Simulation summary

## aqueous conversion of [WO3(C2H3NO2)]²⁻ (distorted trigonal bipyramidal, singlet, ligand bound by 1 O on N and 1 carbonyl O) to [WO3(C2H3NO2)(H2O)]²⁻ (octahedral, singlet, ligand bound by 1 O on N and 1 carbonyl O), balanced by liquid water; ligand, in any protonation state: acetohydroxamate
r2SCAN-D4/SMD//B3LYP-D4 with no outer waters results
remark: not checked against measurements
standard Gibbs free energy change at 25 °C: 13.5 kJ mol⁻¹

## aqueous conversion of [Ce(C4H5O6)(H2O)6]³⁺ (dodecahedral, singlet, ligand bound by 1 alcohol O and 1 carboxyl O, protonated at alcohol O and carboxyl O ×2) to [Ce(C4H5O6)(H2O)7]³⁺ (tricapped trigonal prismatic, singlet, ligand bound by 1 alcohol O and 1 carboxyl O, protonated at alcohol O and carboxyl O ×2), balanced by liquid water; ligand, in any protonation state: L-tartrate
ωB97M-V/SMD//B3LYP-D4 with no outer waters results
remark: not checked against measurements
standard Gibbs free energy change at 25 °C: -0.2 kJ mol⁻¹

## aqueous conversion of [Bi(C5H7O2)(OH)(H2O)2]⁺ (roughly square pyramidal, singlet, ligand bound by 2 carbonyl O) to [Bi(C5H7O2)(OH)(H2O)3]⁺ (pentagonal pyramidal, singlet, ligand bound by 2 carbonyl O), balanced by liquid water; ligand, in any protonation state: acetylacetonate
ωB97M-V/SMD//B3LYP-D4 with no outer waters results
remark: not checked against measurements
standard Gibbs free energy change at 25 °C: 1.8 kJ mol⁻¹

## the aqueous conversion of [Sn(C6H4O7)(H2O)]²⁻ (seesaw, singlet, ligand bound by 1 alcohol O and 2 carboxyl O) to [Sn(C6H5O7)(OH)]²⁻ (seesaw, singlet, ligand bound by 1 alcohol OH and 2 carboxyl O, protonated at coordinated alcohol O), balanced by liquid water; ligand, in any protonation state: citrate
ωB97M-V/SMD//B3LYP-D4 with 12 explicit outer waters and a learned potential's vibrations results
remark: not checked against measurements; unsure by about 10 kJ/mol
standard Gibbs free energy change at 25 °C: 40.0 kJ mol⁻¹

## the aqueous conversion of [VO2(C2H5NO2)2(H2O)]⁺ (trigonal bipyramidal, singlet, ligand bound by 2 carboxyl O, protonated at amine N ×2) to [VO2(C2H5NO2)2]⁺ (tetrahedral, singlet, ligand bound by 2 carboxyl O, protonated at amine N ×2), balanced by liquid water; ligand, in any protonation state: glycinate
ωB97M-V/SMD//B3LYP-D4 with no outer waters results
remark: not checked against measurements
standard Gibbs free energy change at 25 °C: -4.4 kJ mol⁻¹

## the aqueous conversion of [AsO(C2O4)(OH)]²⁻ (distorted seesaw, singlet, ligand bound by 2 carboxyl O) to [AsO(C2O4)(OH)]²⁻ (trigonal pyramidal, singlet, ligand bound by 1 carboxyl O), ligand, in any protonation state: oxalate
ωB97M-V/SMD//B3LYP-D4 with no outer waters results
remark: not checked against measurements
standard Gibbs free energy change at 25 °C: 4.4 kJ mol⁻¹

## aqueous conversion of [Sn(C6H4O2)2(H2O)2] (distorted octahedral, singlet, ligand bound by 4 phenolic O) to [Sn(C6H4O2)(C6H5O2)(OH)(H2O)2] (octahedral, singlet, ligand bound by 3 phenolic O, protonated at phenolic O), balanced by liquid water; ligand, in any protonation state: catecholate
PBE0-D3(BJ)/SMD//B3LYP-D4 with no outer waters results
remark: not checked against measurements
standard Gibbs free energy change at 25 °C: 15.6 kJ mol⁻¹

## aqueous conversion of [Ba(NO3)(OH)(H2O)7] (roughly tricapped trigonal prismatic, singlet, ligand bound by 1 O) to [Ba(NO3)(OH)(H2O)6] (dodecahedral, singlet, ligand bound by 1 O), balanced by liquid water; ligand, in any protonation state: nitrate
PBE0-D3(BJ)/SMD//B3LYP-D4 with no outer waters results
remark: not checked against measurements
standard Gibbs free energy change at 25 °C: -0.6 kJ mol⁻¹